Calculated properties

ordered AlP$_{0.25}$As$_{0.25}$Sb$_{0.5}$ in I$\bar{4}$2m was studied in DFT-r2SCAN, where its cell volume per atom equals 25 Å³ per atom. MnP-type rhodium monoarsenide was studied in DFT (LDA), where its ΔH$_{f}$ equals -0.5 eV per atom. Ta$_{2}$AlCo$_{5}$ in C222 (-1.2% uniaxial strain parallel to [100]) was studied in optB86b-vdW, where its N(E) within ~0.2 eV of E$_{F}$ equals 0.948 states/eV per atom, its spin polarization ratio near the Fermi energy equals -25.17 % and its maximum spin magnetic moment on a single atom equals 0.868 μB. Within DFT-PBEsol, CaMgIn in P4/nmm (at 2 GPa) is found to have a frequency of the lowest Γ-point optical mode (negative values denote imaginary frequencies) of 73.67 cm-1. Within DFT-r2SCAN, Ca$_{3}$STe$_{2}$ in P$\bar{3}$m1 is found to have an a of 4.340 Å, a unit cell dimension c of 10.71 Å, a mass density of 3.875 g/cm³ and a ⟨d$_{NN}$⟩ of 3.046 Å. Within DFT-r2SCAN, OsIr$_{3}$ in Cmmm is found to have a N(E) within ~0.2 eV of E$_{F}$ of 0.804 states/eV per atom, an average Fermi velocity of 6.929 10⁵ m/s, an unscreened plasma energy averaged over polarisation directions of 9.406 eV and a product of resistivity and electron mean free path, averaged over directions of 4.379 10⁻¹⁶ Ω m². Within r2SCAN+SOC, Ta$_{3}$Pd$_{2}$ in I4/mmm (-1% biaxial strain parallel to (001)) is found to have a cell volume per atom of 17 Å³ per atom. HfNbSi$_{2}$CGe$_{3}$ in Cm was studied in DFT-r2SCAN, where its average distance from the Nb site to its 2 nearest neighbors equals 2.180 Å. Within HISS, TaTiGe in P-62m (on the lattice of ZrTiGe) (remark: doubtful: the average over energy may be far from the value at the Fermi level itself, and can even change the other way) is found to have a N(E) within ~0.2 eV of E$_{F}$ of 0.461 states/eV per atom. Within SevenNet-l3i5 (machine-learned potential), RhAg3Zn4 in P4/mmm is found to have a ΔH$_{f}$ of -0.2 eV per atom. Within rev-vdW-DF2, BaAu$_{2}$GaGe in I$\bar{4}$m2 is found to have an elastic tensor component C$_{33}$ of 82.32 GPa, an elastic tensor component C$_{44}$ of 32.74 GPa, a Poisson's ratio (Voigt–Reuss–Hill average) of 0.336, a v$_{L}$ (polycrystal) of 3.202 km s⁻¹, a shear sound speed (polycrystalline) of 1.593 km s⁻¹ and a Debye temperature Θ$_{D}$ from the average sound velocity of 185.3 K. Within DFT-PBEsol, ScPdP in F$\bar{4}$3m (remark: without LO-TO splitting) is found to have a top zone-centre optical mode of 266 cm-1. Sr$_{2}$CrNbO$_{6}$ in C2/m (+1% uniaxial strain parallel to [010]) was studied in BEEF-vdW (remark: not the ground state), where its maximum spin magnetic moment on a single atom equals 2.676 μB. Within DFT-r2SCAN, LaPd2Ga in P63/mmc is found to have a N(E) within ~0.2 eV of E$_{F}$ of 0.502 states/eV per atom. V$_{2}$MoN$_{3}$ in R32 was studied in PET-OMAD-S (machine-learned potential), where its shear sound speed (polycrystalline) equals 5.481 km s⁻¹ and its Debye temperature Θ$_{D}$ from the average sound velocity equals 872.1 K. Within DFT-HSE06, Mg4CuSi in I422 is found to have a N(E) within ~0.2 eV of E$_{F}$ of 0.306 states/eV per atom. Cd$_{2}$MgSeTe$_{2}$ in P3m1 was studied in EV93, where its effective mass of electrons equals 0.15 m₀. Within MACE-MPA-0 (machine-learned potential), GaPbO3 in P-31m (remark: without LO-TO splitting) is found to have a top zone-centre optical mode of 523 cm-1. Within PET-OMat-S (machine-learned potential), HfSi$_{7}$ in Fm$\bar{3}$m is found to have a frequency of the lowest Γ-point optical mode (negative values denote imaginary frequencies) of -126.4 cm-1. Within GW (G0W0@r2SCAN), MgZn3S2Se2 in R3m (-0.5% uniaxial strain along [0001]) is found to have a theoretical bandgap of 3.0 eV. TaMoGa in I4mm was studied in DFT-PBEsol, where its compression modulus equals 204 GPa. Within DFT-PBEsol, ordered AlP$_{0.2}$As$_{0.2}$Sb$_{0.6}$ in Imm2 (at 2 GPa) (remark: doubtful) is found to have a relative permittivity ε$_{r}$ (electronic contribution, averaged over directions) of 10.82 and a directionally averaged long-wavelength refractive index of 3.289. Sr$_{3}$Al$_{2}$As$_{3}$P in C2 was studied in DFT-r2SCAN (remark: without LO-TO splitting), where its top zone-centre optical mode equals 389 cm-1. LaOsSi$_{3}$ in Fmm2 was studied in DFT-r2SCAN, where its N(E) within ~0.4 eV of E$_{F}$ equals 0.344 states/eV per atom and its max. Γ phonon freq. (computed cell) equals 422.3 cm-1. ordered In$_{0.5}$Al$_{0.25}$Ga$_{0.25}$Te$_{0.5}$Se$_{0.5}$ in P1 was studied in DFT (LDA) (remark: doubtful: it includes the strain energy of another functional's geometry), where its ΔH$_{f}$ equals -0.4 eV per atom. Within PET-OMAD-S (machine-learned potential), ordered In$_{0.2}$Ga$_{0.2}$Al$_{0.6}$N in R3m (+1.5% biaxial strain parallel to (0001)) is found to have a lattice thermal conductivity at room temperature, averaged over x, y and z of 67.66 W/(m·K), a lattice thermal conductivity κ$_{⊥}$ (normal to c) at room temperature of 87.90 W/(m·K) and an isotropic average of the lattice thermal conductivity tensor at room temperature in the absence of isotopic disorder of 69.19 W/(m·K). Hf$_{2}$MoAg in P4/mmm was studied in DFT-r2SCAN, where its electron-phonon resistivity at 300 K equals 22 uOhm cm. ordered Cd$_{0.2}$Zn$_{0.8}$S$_{0.6}$Te$_{0.4}$ in R3m (-1.5% biaxial strain parallel to (11$\bar{2}$0)) was studied in PET-OMAD-S (machine-learned potential), where its cell volume per atom equals 23 Å³ per atom. Within DFT-PBEsol, WMo$_{2}$ in Cmmm is found to have a cell volume per atom of 15 Å³ per atom. Sc$_{3}$ZnO in Pm$\bar{3}$m was studied in DFT-HSE06 (remark: without LO-TO splitting), where its top zone-centre optical mode equals 495 cm-1. AgCuSi in P$\bar{6}$m2 was studied in r2SCAN-L, where its cell volume per atom equals 15 Å³ per atom. Within DFT-PBEsol, BaHfRuAs2 in I-4m2 is found to have a frequency of the lowest Γ-point optical mode (negative values denote imaginary frequencies) of 77.69 cm-1.